Computed values

ωB97M-V//ωB97X-D3(BJ) predicts that the gas-phase ion-pair formation e⁻ + P(tBu)Cl2 → P(tBu)Cl⁺ + Cl⁻ + e⁻ (remark: not checked against measurements) has a thermochemical threshold energy at 0 K of 7.64 eV.

PBEsol at r²SCAN's lattice gives a pair made of the H interstitial and a substitutional C atom in c-Si (charge +1, C3v symmetry, local vibrational mode: the 3rd highest of 4, 2-fold degenerate) a harmonic wavenumber (64-site cell) of 617 cm-1.

rev-vdW-DF2 gives CH3C(CH)CH2(ads) → CH3CCH(ads) + CH2(ads) on Cu(111) (remark: not checked against measurements) a reaction energy (each species adsorbed separately) of 1.06 eV.

r²SCAN+rVV10 predicts that a rearranged form of amorphous SiO2 with free OH, after adsorbing 2.8 HF per nm² (1.45 nm² cell) (remark: a rebuilt layer, which a real surface needn't reach; one patch of a glass that a learned potential made) has a mean Bader charge before the modification (surface O bonded to 1 H of the added atoms) of -1.67 e, a mean Bader charge after the modification (surface O bonded to 1 H of the added atoms) of -1.47 e, a mean length of the intact back bonds to Si before the modification (surface O bonded to 1 H of the added atoms) of 1.629 Å and a mean length of the intact back bonds to Si after the modification (surface O bonded to 1 H of the added atoms) of 1.606 Å.

DFT (r2SCAN) gives a Zn atom (bonded to 4 O and 1 H; to 4 O without the defect; 1.77 Å from the defect) at an O vacancy holding two H (charge 0; as two H on metals; the missing O was bonded to 3 Ga; nearest metals Ga at 1.8 Å, Ga at 2.0 Å, Ga at 2.4 Å, Ga at 2.8 Å and Zn at 3.2 Å) in amorphous 1:4:1 indium-gallium-zinc oxide (remark: not checked against measurements; a learned potential made the glass; with the core hole its sign may differ) an initial-state Zn 1s binding-energy shift (relative to its element's mean in the defect-free film) of 0.19 eV and an initial-state Zn 1s binding-energy shift (relative to the same atom without the defect) of -0.03 eV.

DFT (r2SCAN) predicts that a Ga atom (bonded to 4 O; 3.10 Å from the defect) at an O vacancy holding one H (charge +1; as H on metal; the missing O was bonded to 1 In and 2 Zn; nearest metals Zn at 1.8 Å, In at 2.0 Å, Zn at 2.8 Å, Zn at 2.9 Å and Zn at 3.0 Å) in amorphous 1:1:2 indium-gallium-zinc oxide (remark: not checked against measurements; a learned potential made the glass; without the cell's charged background, about 0.2 eV higher per unit of positive charge; with the core hole its sign may differ) has an initial-state Ga 1s binding-energy shift (relative to its element's mean in the defect-free film) of -0.12 eV and an initial-state Ga 1s binding-energy shift (relative to the same atom without the defect) of 0.01 eV.

ωB97M-V//ωB97X-D3(BJ) predicts that gaseous NbO(NH2)⁻ (anion of: amidooxoniobium) (remark: a ground state's spin is unsure) has a ground-state spin multiplicity of 4.

HSE06 on r²SCAN geometries gives a Zn atom (bonded to 4 O; 3.91 Å from the defect) at an O vacancy (charge +2; the missing O was bonded to 2 Ga and 1 Zn; nearest metals Ga at 1.6 Å, Zn at 1.9 Å, Zn at 2.5 Å, Ga at 2.8 Å and Zn at 3.1 Å) in amorphous InGaZnO4 (a-InGaZnO4) (remark: such values missed their lab check; a learned potential made the glass; includes a lasting rearrangement of the glass) a quadrupole coupling C_Q of ⁶⁷Zn of -25.3 MHz.

r²SCAN ΔSCF on r²SCAN+rVV10 geometries predicts that a Mo atom (in Cl4Mo; bonded to 4 Cl, and to Si of the surface) of reacted MoCl5 (split into Cl4Mo (on Ni and Si) and Cl (on Si)) on clean NiSi(010) (Pnma setting, b the shortest axis) (coverage 0.89 × 10¹⁴ cm⁻²) (remark: its lab check passed, but had no case like this; the thin slab distorts; the surface is metastable, as it has a lower form; its calibration, in a metal, may not carry over; other products may be lower; about the mean of a spin-split line; less sure for a transition metal in a compound) has a core-level Mo 3d5/2 binding energy (from the Fermi level, calibrated to one measured line) of 228.05 eV.

LC-ωPBE gives a near-interfacial As-centered dangling bond (back-bond atoms: 2 Ga) in Al2O3-covered, As-terminated GaAs(001) (0.7 Å into the GaAs from interface 1, the upper As-terminated (001) face of GaAs against Al2O3, total charge 0, reaction: As• + H2 → As-H + H) (remark: one path at one site in one model; the released atom ends up bonded, not free; not checked against measurements) an energy of the initial state relative to the neutral dangling bond alone and H2 in the gas of 0.14 eV and a reaction energy from separated reactants to separated products of 1.47 eV.

r²SCAN + SOC + Boltzmann transport with a constant mean free path predicts that Mg3Ir (space group P63cm) (r2SCAN structure) (remark: the same calculation in r2SCAN missed its lab check; the mean Hall coefficient's sign depends on the scattering that is assumed) has an ordinary weak-field Hall coefficient at 295 K (negative if electron-like) (field along a) of -0.112 ×10⁻¹⁰ m³/C, an ordinary weak-field Hall coefficient at 295 K (negative if electron-like) (field along c) of 1.14 ×10⁻¹⁰ m³/C and an ordinary weak-field Hall coefficient at 295 K (negative if electron-like) (averaged over directions) of 0.306 ×10⁻¹⁰ m³/C.

DFT (r2SCAN) gives Sc_Ir at the unstable stacking fault along the 1/6[11-2] slip path on (111) in Ir (space group Fm-3m, cubic) (remark: not checked against measurements) a segregation energy (on the site nearest the fault plane, negative if bound) of -0.179 eV and a change in the fault energy per 1% of sites (estimated for a dilute random solution) of -13.0 mJ/m².

PBE0-D3(BJ) on r²SCAN+rVV10 geometries predicts that one He atom in amorphous SiO2 with one OH group to six Si (modelled as Si36O75H6) (at one cell's bottleneck, in a ring of 7 Si and 7 O atoms, centred 1.98 Å from the nearest atom of the undisturbed glass, closest contact He to H 2.07 Å) (remark: not checked against measurements; the glass is a bond-switching model) has a barrier to permeation (highest point of the easiest path through the glass, relative to the free gas) of 0.31 eV and a barrier to diffusion (highest point of the easiest path through the glass, relative to the lowest site) of 0.36 eV.

ωB97M-V/C-PCM//B3LYP-D4 gives the aqueous cleavage of the Al-O bond of Al(OH)2(H2O)-OSi(OH)3 (a cluster model of a silicate of Al) by HO2⁻ (keeping its O-O bond) (3 additional explicit H₂O, etchant at 1 mol L⁻¹, path starting with binding of the new group at the metal center) (remark: this method missed its lab check; includes the metal's uptake of water; the metal may hold too few waters; forms with a further bridge, which can be much lower, were left out) a Gibbs energy of the reactant complex relative to the separated reactants (25 °C) of -84.3 kJ/mol, a Gibbs energy of the first transition state relative to the separated reactants (Al-O forms and 2 H transfers, 25 °C) of -26.0 kJ/mol, a Gibbs energy of the first intermediate relative to the separated reactants (with the bond whole and a new group other than water on the metal, 25 °C) of -81.1 kJ/mol, a Gibbs energy of the second transition state relative to the separated reactants (2 H transfers, 25 °C) of -15.6 kJ/mol, a Gibbs energy of the second intermediate relative to the separated reactants (with the bond whole and a new group other than water on the metal, 25 °C) of -37.3 kJ/mol and a Gibbs energy of the third transition state relative to the separated reactants (Al-O breaks, 25 °C) of -32.9 kJ/mol.

scalar-relativistic r²SCAN gives the isolated neutral Re–Re diatomic system (lowest-lying state found, unrestricted orbitals) an expectation value of S² (1 Å apart) of 2.40, an expectation value of S² (1.1 Å apart) of 2.30, an expectation value of S² (1.2 Å apart) of 2.01, an expectation value of S² (1.3 Å apart) of 0.81, an expectation value of S² (1.4 Å apart) of 2.01 and an expectation value of S² (1.5 Å apart) of 2.01.

PBE0-D3(BJ)//ωB97X-D3(BJ) gives the gas-phase dissociation RhMe(CO)4 → Rh(CO)4 + CH3 (remark: not checked against measurements) a bond dissociation energy at 0 K of 1.91 eV.

DFT (r2SCAN) predicts that a Mo self-interstitial in molybdenum silicide Mo3Si (space group Pm-3n, cubic) (remark: not checked against measurements; its lowest form is Mo on Si's site plus Si interstitial) has an effective formation energy (stoichiometric crystal at 300 °C) of 7.70 eV.

r²SCAN ΔSCF on r²SCAN+rVV10 geometries predicts that a Cl atom (bonded to 3 Mo of the surface; one of 3 alike) of reacted GaCl3 (split into Ga (on Mo) and 3 × Cl (on Mo)) on adsorbate-free Mo (110) facet (coverage 0.89 × 10¹⁴ cm⁻²) (remark: its lab check passed, but had no case like this; other products may be lower) has a core-level Cl 2p3/2 binding energy (from the Fermi level, calibrated to one measured line) of 199.33 eV.

PBE0-D3(BJ)/SMD//B3LYP-D4 gives Si-Si bond breaking by a pair of HF molecules in water for silicon modeled as a Si(SiH3)2(OH)-SiH3 cluster (microsolvated by 3 additional H2O, c(preassociated etchant) = 1 mol/L, associative path) (remark: this method missed its lab check; the change with temperature is unreliable) a log10 of the Eyring rate per bond in s⁻¹ (80 °C, 1 mol/L of preassociated etchant) of -4.8.

RPA+rSE@PBEsol//r²SCAN+rVV10 gives AlCl3 on (2×1) Si0.5Ge0.5(100) with the dimer dangling bonds saturated by chlorine, one Cl per dimer atom (adsorbed as the whole molecule, 0.82 per square nanometre) (remark: not checked against measurements; one random arrangement of the alloy; counts from the monomer, though the vapour can be largely dimers) an adsorption energy (negative if bound) of -0.67 eV.

CCSD(T)//ωB97X-D3(BJ) gives the gas-phase dissociative electron attachment e⁻ + AlH(NEt2) → Al(NEt2) + H⁻ (remark: not checked against measurements) a thermochemical threshold energy at 0 K of 1.05 eV.

harmonic transition-state theory on rev-vdW-DF2 predicts that the reaction RhCl(CO)2* + O* → RhCl(CO)* + CO2* on Rh(111) precovered with 9.9 O per nm² (surface cell area 1.01 nm²) (remark: this method missed its lab check on clean surfaces' barriers; the layer rearranges into a higher form than its reference, and a lower one may exist; the search may have missed a lower arrangement of the layer; the barrier may be too low, as DFT didn't follow the whole path; DFT didn't follow the whole path; may be too fast, as any rise to the separated fragments isn't counted) has a log10 of the forward rate constant in s⁻¹ (200 °C, per site at unit coverages) of 1.5, a log10 of the forward rate constant in s⁻¹ (300 °C, per site at unit coverages) of 3.6 and a log10 of the forward rate constant in s⁻¹ (400 °C, per site at unit coverages) of 5.0.

transition-state theory on r²SCAN+rVV10 gives Mo(CO)6 adsorbed on a full inhibitor layer of butylphosphonic acid (bound by BuPO3H2 + OH* → PC4H10O3* + H2O; 5.4 per nm²) on a-Al2O3 slab with 7.2 surface OH per nm² (1.11 nm² supercell) (remark: not checked against measurements; one patch of a glass that a learned potential made; the reference layer relaxed to a lower form; the slab has a lower form; with estimated vibrations) a Arrhenius activation energy of molecular desorption (250 °C) of 0.36 eV, a log10 of the prefactor of molecular desorption in s⁻¹ (250 °C) of 16.4, a log10 of the rate constant of molecular desorption in s⁻¹ (150 °C) of 12.1 and a log10 of the rate constant of molecular desorption in s⁻¹ (250 °C) of 13.0.

ωB97M-V/SMD//B3LYP-D4 predicts that the second transition state in the aqueous cleavage of the Si-N bond of Si(OH)3-NHSiH3 (a cluster model of silicon nitride) by acetic acid (3 further explicit waters, etchant at 1 mol/L, associative path; at this point: Si-N breaks) has a Si-N Wiberg bond order (bond to the leaving group) of 0.19, an intrinsic atomic orbital charge on the central Si of 1.88 e and an intrinsic atomic orbital charge on the leaving N of -0.97 e.